Relaxed structures from a DFT study of a Ga vacancy near the interface of pseudomorphic Al0.5Ga0.5N on GaN(0001)

They can include metastable forms and reference structures, such as a clean host or a free molecule. Learned potentials proposed many of the starting structures, and made any amorphous part.

A periodic cell (Al80Ga239N320, charge -1, net moment 2 μB), relaxed in HSE06:
639
Lattice="12.7344 11.0283 0 -12.7344 11.0283 0 0 0 25.6158" pbc="T T T"
N 0.001 1.839 0.722
N -4.778 4.595 0.682
N -1.591 4.597 0.723
N 1.589 4.595 0.675
N 4.777 4.597 0.718
N -6.37 7.351 0.681
N -3.183 7.354 0.725
N -0.003 7.352 0.678
N 3.185 7.355 0.72
N 6.365 7.352 0.676
N -11.142 10.11 0.723
N -7.961 10.108 0.678
N -4.774 10.11 0.724
N -1.595 10.109 0.68
N 1.593 10.112 0.724
N 4.773 10.11 0.679
N 7.961 10.111 0.724
N 11.14 10.108 0.68
N -9.553 12.865 0.675
N -6.365 12.868 0.72
N -3.185 12.866 0.678
N 0.002 12.868 0.725
N 3.181 12.866 0.681
N 6.369 12.868 0.726
N 9.547 12.866 0.68
N -4.777 15.623 0.676
N -1.59 15.625 0.724
N 1.589 15.623 0.682
N 4.777 15.625 0.727
N -3.182 18.382 0.723
N -0.003 18.379 0.681
N 3.185 18.381 0.726
Ga -3.189 3.674 1.333
Ga 0.005 3.68 1.343
Ga 3.179 3.674 1.327
Ga -4.781 6.431 1.335
Ga -1.587 6.437 1.345
Ga 1.587 6.431 1.328
Ga 4.78 6.437 1.341
Ga -9.546 9.194 1.345
Ga -6.372 9.188 1.333
Ga -3.179 9.194 1.347
Ga -0.005 9.188 1.332
Ga 3.188 9.194 1.344
Ga 6.362 9.188 1.332
Ga 9.555 9.193 1.347
Ga -7.964 11.945 1.329
Ga -1.597 11.945 1.334
Ga 4.77 11.945 1.334
Ga 11.137 11.945 1.332
Ga -11.138 11.951 1.343
Ga -4.771 11.951 1.344
Ga 1.596 11.951 1.348
Ga 7.963 11.95 1.348
Ga -6.362 14.708 1.341
Ga -3.189 14.702 1.332
Ga 0.004 14.708 1.348
Ga 3.178 14.702 1.335
Ga 6.372 14.708 1.349
Ga -4.781 17.459 1.33
Ga -1.588 17.465 1.348
Ga 1.586 17.459 1.335
Ga 4.78 17.465 1.349
Ga -0.006 20.216 1.333
N -3.186 3.676 3.294
N 0.001 3.678 3.298
N 3.182 3.676 3.286
N -4.777 6.433 3.296
N -1.591 6.436 3.3
N 1.589 6.434 3.288
N 4.778 6.436 3.294
N -9.549 9.191 3.3
N -6.368 9.189 3.293
N -3.181 9.192 3.303
N -0.002 9.191 3.292
N 3.186 9.194 3.298
N 6.365 9.191 3.291
N 9.552 9.192 3.302
N -11.141 11.948 3.298
N -7.96 11.946 3.288
N -4.772 11.948 3.298
N -1.593 11.947 3.294
N 1.594 11.95 3.303
N 4.773 11.948 3.295
N 7.96 11.949 3.303
N 11.139 11.946 3.292
N -6.364 14.706 3.294
N -3.185 14.704 3.291
N 0.002 14.707 3.303
N 3.182 14.704 3.296
N 6.369 14.706 3.304
N -4.777 17.461 3.289
N -1.591 17.463 3.303
N 1.59 17.461 3.296
N 4.777 17.464 3.304
N -0.003 20.218 3.294
Ga -0.002 1.838 3.925
Ga -4.774 4.597 3.936
Ga -1.593 4.596 3.928
Ga 1.594 4.597 3.928
Ga 4.776 4.596 3.923
Ga -6.366 7.354 3.936
Ga -3.184 7.353 3.932
Ga 0.001 7.354 3.931
Ga 3.184 7.353 3.924
Ga 6.369 7.353 3.931
Ga -11.144 10.109 3.928
Ga -7.958 10.11 3.931
Ga -4.776 10.11 3.931
Ga -1.59 10.111 3.935
Ga 1.591 10.109 3.931
Ga 4.777 10.11 3.934
Ga 7.957 10.109 3.932
Ga 11.143 10.11 3.935
Ga -9.549 12.868 3.928
Ga -6.367 12.867 3.924
Ga -3.183 12.868 3.934
Ga -0.001 12.867 3.932
Ga 3.184 12.867 3.936
Ga 6.366 12.866 3.933
Ga 9.551 12.867 3.935
Ga -4.774 15.625 3.931
Ga -1.594 15.623 3.932
Ga 1.592 15.625 3.936
Ga 4.774 15.624 3.933
Ga -3.186 18.38 3.932
Ga 0 18.382 3.936
Ga 3.182 18.381 3.933
N -0.003 1.837 5.881
N -4.775 4.596 5.893
N -1.594 4.597 5.886
N 1.592 4.597 5.883
N 4.778 4.597 5.875
N -6.366 7.353 5.893
N -3.183 7.353 5.891
N -0.002 7.355 5.886
N 3.184 7.356 5.877
N 6.369 7.354 5.884
N -11.143 10.108 5.886
N -7.958 10.107 5.887
N -4.775 10.11 5.889
N -1.591 10.111 5.892
N 1.592 10.111 5.889
N 4.776 10.111 5.89
N 7.958 10.11 5.89
N 11.142 10.11 5.892
N -9.549 12.866 5.884
N -6.364 12.865 5.877
N -3.182 12.868 5.89
N 0 12.867 5.891
N 3.184 12.868 5.893
N 6.367 12.868 5.891
N 9.551 12.867 5.892
N -4.773 15.626 5.884
N -1.592 15.624 5.89
N 1.592 15.625 5.894
N 4.775 15.625 5.892
N -3.185 18.38 5.89
N -0.001 18.381 5.893
N 3.183 18.382 5.892
Ga -3.182 3.677 6.527
Ga -0.001 3.675 6.515
Ga 3.191 3.681 6.514
Ga -4.774 6.435 6.528
Ga -1.59 6.434 6.527
Ga 1.595 6.44 6.514
Ga 4.776 6.434 6.523
Ga -9.551 9.193 6.527
Ga -6.366 9.193 6.527
Ga -3.183 9.191 6.527
Ga 0.001 9.191 6.527
Ga 3.184 9.189 6.526
Ga 6.367 9.188 6.528
Ga 9.549 9.189 6.528
Ga -11.145 11.948 6.515
Ga -7.952 11.948 6.514
Ga -4.776 11.95 6.526
Ga -1.592 11.949 6.527
Ga 1.591 11.947 6.527
Ga 4.776 11.947 6.527
Ga 7.958 11.947 6.527
Ga 11.143 11.948 6.526
Ga -6.367 14.705 6.523
Ga -3.186 14.707 6.528
Ga -0.002 14.705 6.528
Ga 3.184 14.706 6.528
Ga 6.367 14.705 6.527
Ga -4.779 17.46 6.53
Ga -1.595 17.462 6.528
Ga 1.591 17.463 6.528
Ga 4.775 17.463 6.528
Ga 0 20.22 6.527
N -3.182 3.678 8.484
N -0.002 3.672 8.47
N 3.191 3.681 8.467
N -4.773 6.435 8.485
N -1.588 6.432 8.487
N 1.596 6.441 8.464
N 4.771 6.442 8.462
N -9.551 9.195 8.487
N -6.366 9.192 8.484
N -3.182 9.189 8.486
N 0.002 9.191 8.483
N 3.183 9.194 8.483
N 6.367 9.191 8.482
N 9.549 9.19 8.486
N -11.148 11.948 8.47
N -7.951 11.948 8.464
N -4.773 11.946 8.483
N -1.59 11.948 8.483
N 1.592 11.949 8.486
N 4.776 11.95 8.483
N 7.959 11.949 8.486
N 11.142 11.948 8.484
N -6.362 14.697 8.462
N -3.183 14.705 8.481
N 0.001 14.706 8.486
N 3.184 14.707 8.484
N 6.367 14.707 8.486
N -4.78 17.46 8.482
N -1.593 17.462 8.486
N 1.592 17.464 8.485
N 4.775 17.464 8.487
N 0 20.22 8.484
Ga 0.001 1.839 9.117
Ga -4.773 4.597 9.118
Ga -1.586 4.593 9.122
Ga 1.61 4.593 9.069
Ga 3.19 7.349 9.12
Ga 6.358 7.346 9.129
Ga -6.365 7.356 9.119
Ga -3.18 7.352 9.123
Ga 0.01 7.351 9.12
Ga -11.144 10.116 9.122
Ga -7.956 10.119 9.12
Ga -4.775 10.112 9.122
Ga -1.589 10.111 9.118
Ga 1.594 10.108 9.122
Ga 4.778 10.109 9.118
Ga 7.955 10.107 9.123
Ga 11.141 10.109 9.119
Ga -9.544 12.884 9.069
Ga -6.367 12.874 9.12
Ga -3.183 12.87 9.118
Ga -0.001 12.867 9.121
Ga 3.185 12.868 9.118
Ga 6.366 12.867 9.121
Ga 9.552 12.868 9.118
Ga -4.786 15.619 9.129
Ga -1.597 15.623 9.123
Ga 1.592 15.626 9.119
Ga 4.774 15.625 9.121
Ga -3.192 18.376 9.123
Ga -0.002 18.382 9.119
Ga 3.182 18.385 9.122
Ga 4.787 4.602 9.165
N 4.866 4.648 11.025
N 1.378 4.718 10.984
N -9.551 12.619 10.983
N -0.012 1.832 11.08
N -4.776 4.598 11.075
N -1.604 4.591 11.083
N -6.363 7.352 11.075
N -3.183 7.35 11.082
N 0.003 7.362 11.077
N 3.187 7.362 11.076
N 6.374 7.378 11.078
N -11.154 10.102 11.083
N -7.95 10.107 11.077
N -4.774 10.108 11.082
N -1.588 10.112 11.075
N 1.592 10.111 11.082
N 4.779 10.119 11.074
N 7.958 10.117 11.081
N 11.141 10.108 11.076
N -6.358 12.864 11.076
N -3.174 12.866 11.074
N 0.001 12.866 11.081
N 3.186 12.872 11.075
N 6.364 12.869 11.081
N 9.55 12.87 11.076
N -4.75 15.618 11.078
N -1.586 15.62 11.081
N 1.597 15.627 11.075
N 4.772 15.625 11.081
N -3.187 18.379 11.081
N 0 18.379 11.075
N 3.181 18.383 11.082
Ga -0.024 3.649 11.745
Ga -3.193 3.675 11.723
Ga -4.775 6.433 11.72
Ga -1.583 6.434 11.71
Ga 4.773 6.383 11.698
Ga 1.617 6.468 11.749
Ga -9.548 9.198 11.71
Ga -6.364 9.188 11.721
Ga -3.179 9.193 11.709
Ga 0 9.195 11.721
Ga 3.194 9.19 11.709
Ga 6.365 9.19 11.72
Ga 9.546 9.187 11.708
Ga -11.18 11.941 11.745
Ga -1.593 11.948 11.719
Ga 1.595 11.949 11.708
Ga 4.773 11.948 11.719
Ga 11.13 11.94 11.723
Ga -7.917 11.952 11.749
Ga -4.77 11.956 11.709
Ga 7.959 11.95 11.709
Ga -6.412 14.728 11.698
Ga -3.185 14.704 11.72
Ga 0.004 14.707 11.708
Ga 3.181 14.705 11.719
Ga 6.367 14.708 11.708
Ga -4.793 17.452 11.71
Ga -1.596 17.46 11.707
Ga 1.589 17.462 11.719
Ga 4.777 17.466 11.708
Ga -0.01 20.211 11.722
N -3.219 3.659 13.689
N 0.018 3.691 13.677
N -4.806 6.416 13.687
N 1.558 6.421 13.696
N -1.563 6.451 13.665
N 4.805 6.454 13.662
N -9.522 9.207 13.665
N -6.397 9.171 13.688
N -3.153 9.208 13.664
N -0.032 9.175 13.688
N 3.214 9.21 13.664
N 6.336 9.177 13.689
N 9.579 9.208 13.663
N -7.987 11.925 13.696
N -1.621 11.93 13.687
N 4.744 11.932 13.687
N 11.109 11.929 13.69
N -11.122 11.956 13.677
N -4.744 11.964 13.664
N 1.622 11.966 13.663
N 7.988 11.967 13.664
N -6.336 14.72 13.662
N -3.211 14.686 13.689
N 0.032 14.722 13.664
N 3.153 14.688 13.687
N 6.395 14.723 13.663
N -4.807 17.444 13.684
N 1.561 17.444 13.687
N -1.563 17.478 13.663
N 4.805 17.48 13.663
N -0.034 20.197 13.689
N 3.127 3.644 13.871
Ga 4.725 4.567 14.231
Ga 0.004 1.841 14.297
Al -4.779 4.595 14.269
Ga -1.591 4.598 14.289
Al 1.618 4.575 14.272
Ga 3.195 7.343 14.281
Al 6.356 7.343 14.259
Al -6.369 7.352 14.268
Ga -3.181 7.355 14.281
Al 0.001 7.351 14.272
Ga -11.142 10.109 14.288
Al -7.961 10.112 14.272
Ga -4.774 10.115 14.28
Al -1.593 10.11 14.268
Ga 1.596 10.108 14.28
Al 4.773 10.107 14.267
Ga 7.958 10.109 14.28
Al 11.138 10.107 14.269
Al -9.556 12.9 14.272
Ga -6.37 12.882 14.281
Al -3.187 12.867 14.267
Ga 0.002 12.868 14.28
Al 3.181 12.866 14.267
Ga 6.368 12.868 14.281
Al 9.548 12.866 14.27
Al -4.789 15.62 14.259
Ga -1.593 15.623 14.28
Al 1.589 15.623 14.268
Ga 4.776 15.626 14.281
Ga -3.189 18.378 14.276
Al -0.005 18.377 14.268
Ga 3.185 18.383 14.281
N -4.813 4.576 16.166
N -1.575 4.613 16.247
N 1.524 4.594 16.192
N 4.817 4.62 16.247
N -6.401 7.331 16.165
N -0.04 7.341 16.168
N 6.335 7.338 16.163
N -3.158 7.37 16.241
N 3.209 7.371 16.244
N -11.12 10.116 16.246
N -7.99 10.081 16.168
N -4.748 10.125 16.241
N -1.627 10.093 16.165
N 1.619 10.128 16.241
N 4.741 10.093 16.165
N 7.987 10.128 16.241
N 11.107 10.089 16.166
N -9.587 12.809 16.192
N -3.217 12.847 16.165
N 3.15 12.849 16.165
N 9.515 12.848 16.167
N -6.339 12.88 16.244
N 0.028 12.883 16.24
N 6.394 12.884 16.241
N -4.805 15.605 16.163
N -1.563 15.639 16.24
N 1.559 15.604 16.165
N 4.802 15.64 16.24
N -3.156 18.397 16.238
N -0.035 18.358 16.165
N 3.211 18.394 16.241
N 0.024 1.853 16.253
Ga 3.172 3.67 16.739
Ga -3.198 3.671 16.809
Al -0.002 3.683 16.812
Ga -4.786 6.428 16.807
Al -1.589 6.438 16.805
Ga 1.578 6.429 16.81
Al 4.78 6.428 16.794
Al -9.547 9.192 16.805
Ga -6.377 9.184 16.807
Al -3.18 9.194 16.802
Ga -0.011 9.187 16.807
Al 3.187 9.191 16.801
Ga 6.356 9.182 16.803
Al 9.553 9.191 16.801
Al -11.138 11.943 16.812
Ga -7.97 11.938 16.81
Ga -1.604 11.944 16.806
Ga 4.764 11.941 16.806
Al 7.962 11.949 16.803
Ga 11.131 11.941 16.81
Al -4.774 11.952 16.801
Al 1.595 11.95 16.802
Al -6.37 14.713 16.794
Ga -3.197 14.7 16.803
Al 0.003 14.707 16.802
Ga 3.172 14.699 16.807
Al 6.37 14.707 16.803
Ga -4.79 17.454 16.8
Al -1.591 17.463 16.801
Ga 1.58 17.456 16.807
Al 4.779 17.464 16.803
Ga -0.013 20.209 16.808
N 0.024 3.692 18.708
N 3.148 3.656 18.746
N -1.561 6.454 18.701
N 4.808 6.458 18.697
N -9.518 9.208 18.701
N -3.151 9.21 18.698
N 3.216 9.213 18.698
N 9.582 9.209 18.698
N -11.117 11.961 18.708
N -4.74 11.965 18.698
N 1.625 11.968 18.698
N 7.99 11.967 18.699
N -6.331 14.721 18.697
N 0.033 14.724 18.698
N 6.398 14.724 18.699
N -1.56 17.48 18.697
N 4.808 17.48 18.699
N -3.22 3.657 18.77
N -4.809 6.414 18.768
N 1.557 6.421 18.774
N -6.399 9.169 18.769
N -0.034 9.175 18.768
N 6.334 9.174 18.766
N -7.988 11.924 18.774
N -1.624 11.93 18.767
N 4.742 11.931 18.767
N 11.105 11.926 18.771
N -3.215 14.686 18.766
N 3.15 14.686 18.767
N -4.808 17.443 18.765
N 1.558 17.442 18.768
N -0.036 20.197 18.77
Ga 0.004 1.841 19.337
Al -4.784 4.592 19.335
Ga -1.587 4.6 19.337
Al 1.59 4.589 19.319
Ga 4.774 4.595 19.312
Al -6.374 7.349 19.335
Al 6.358 7.348 19.329
Ga -3.177 7.358 19.335
Al -0.007 7.35 19.335
Ga 3.191 7.357 19.331
Ga -11.137 10.112 19.337
Al -7.965 10.106 19.335
Ga -4.769 10.115 19.334
Al -1.599 10.107 19.334
Ga 1.599 10.114 19.333
Al 4.768 10.106 19.332
Ga 7.965 10.113 19.333
Al 11.134 10.104 19.335
Al -9.558 12.869 19.319
Ga -6.36 12.872 19.331
Al -3.191 12.864 19.332
Ga 0.007 12.871 19.334
Al 3.176 12.863 19.334
Ga 6.373 12.871 19.335
Al 9.542 12.862 19.335
Al -4.784 15.619 19.329
Ga -1.586 15.627 19.333
Al 1.584 15.62 19.334
Ga 4.782 15.628 19.335
Ga -3.179 18.383 19.332
Al -0.009 18.376 19.334
Ga 3.19 18.385 19.335
N -4.813 4.575 21.229
N 1.555 4.575 21.22
N -6.404 7.331 21.229
N -0.038 7.334 21.229
N 6.332 7.333 21.225
N -7.995 10.086 21.229
N -1.629 10.09 21.228
N 4.739 10.09 21.227
N 11.106 10.088 21.229
N -9.587 12.846 21.22
N -3.219 12.846 21.226
N 3.147 12.847 21.228
N 9.513 12.846 21.229
N -4.81 15.604 21.225
N 1.556 15.603 21.228
N -0.036 18.359 21.228
N 0.027 1.854 21.3
N -1.565 4.614 21.3
N 4.804 4.613 21.287
N -3.156 7.37 21.298
N 3.213 7.372 21.296
N -11.114 10.124 21.3
N -4.746 10.127 21.297
N 1.621 10.128 21.297
N 7.988 10.127 21.296
N -6.337 12.883 21.296
N 0.029 12.884 21.297
N 6.396 12.884 21.298
N -1.562 15.641 21.296
N 4.804 15.641 21.298
N -3.154 18.398 21.295
N 3.213 18.396 21.298
Ga -3.195 3.67 21.864
Al 0.005 3.68 21.86
Ga 3.173 3.671 21.852
Ga -4.787 6.428 21.864
Al -1.588 6.437 21.865
Ga 1.581 6.426 21.856
Al 4.779 6.434 21.857
Al -9.547 9.192 21.865
Ga -6.378 9.185 21.863
Al -3.18 9.194 21.865
Ga -0.011 9.185 21.863
Al 3.188 9.193 21.863
Ga 6.356 9.184 21.861
Al 9.554 9.193 21.864
Ga -7.971 11.943 21.856
Ga -1.603 11.942 21.863
Ga 4.764 11.941 21.863
Al 7.962 11.95 21.865
Ga 11.131 11.941 21.864
Al -11.137 11.951 21.86
Al -4.772 11.951 21.863
Al 1.596 11.951 21.865
Al -6.365 14.709 21.857
Ga -3.195 14.699 21.861
Al 0.004 14.708 21.865
Ga 3.172 14.699 21.864
Al 6.371 14.707 21.866
Ga -4.787 17.456 21.86
Al -1.588 17.464 21.864
Ga 1.58 17.455 21.864
Al 4.779 17.464 21.866
Ga -0.012 20.212 21.864
N -3.219 3.657 23.824
N 0.034 3.697 23.758
N 3.149 3.657 23.816
N -4.81 6.414 23.824
N 1.557 6.414 23.818
N -1.558 6.455 23.761
N 4.81 6.454 23.755
N -9.516 9.21 23.761
N -6.401 9.17 23.823
N -3.149 9.211 23.761
N -0.035 9.172 23.822
N 3.218 9.212 23.759
N 6.332 9.172 23.821
N 9.585 9.211 23.76
N -7.994 11.928 23.819
N -1.626 11.928 23.822
N 4.741 11.929 23.823
N 11.107 11.927 23.823
N -11.108 11.967 23.758
N -4.74 11.968 23.759
N 1.626 11.969 23.761
N 7.993 11.968 23.761
N -6.332 14.725 23.755
N -3.218 14.685 23.821
N 0.035 14.725 23.761
N 3.149 14.685 23.824
N 6.401 14.725 23.762
N -4.81 17.443 23.82
N 1.557 17.442 23.824
N -1.557 17.482 23.76
N 4.81 17.482 23.762
N -0.035 20.198 23.823
Ga 0.005 1.842 24.385
Al -4.78 4.594 24.398
Ga -1.587 4.598 24.387
Al 1.588 4.593 24.391
Ga 4.779 4.598 24.381
Al -6.371 7.351 24.398
Ga -3.179 7.356 24.389
Al -0.004 7.351 24.394
Ga 3.188 7.355 24.382
Al 6.362 7.35 24.392
Ga -11.138 10.113 24.386
Al -7.963 10.108 24.395
Ga -4.771 10.113 24.387
Al -1.596 10.108 24.397
Ga 1.597 10.113 24.387
Al 4.771 10.108 24.396
Ga 7.963 10.112 24.388
Al 11.138 10.107 24.397
Al -9.555 12.865 24.391
Ga -6.363 12.87 24.383
Al -3.188 12.865 24.395
Ga 0.005 12.87 24.389
Al 3.179 12.865 24.398
Ga 6.372 12.87 24.389
Al 9.546 12.864 24.397
Al -4.78 15.622 24.392
Ga -1.588 15.627 24.388
Al 1.587 15.622 24.398
Ga 4.78 15.627 24.39
Ga -3.179 18.384 24.387
Al -0.005 18.378 24.398
Ga 3.188 18.384 24.389
